{"formula": "Cr2RuSe4", "sg": "P-1", "xc": "r²SCAN", "mean Bader charge (Cr) [e]": 1.11, "mean Bader charge (Ru) [e]": 0.17, "mean Bader charge (Se) [e]": -0.60}
{"formula": "Y2FeNi9", "sg": "Cmmm", "xc": "r²SCAN", "bulk modulus [GPa]": 160}
{"formula": "Cr(BF4)2", "sg": "C2/m", "xc": "r2SCAN+U+rVV10", "energy of formation [eV/atom]": -2.9}
{"formula": "Na2CaPbF6", "sg": "R3, #146", "xc": "HSE06", "calculated least direct gap [eV]": 6.17, "calculated band gap with spin-orbit coupling [eV]": 5.79, "calculated least direct gap with spin-orbit coupling [eV]": 5.79}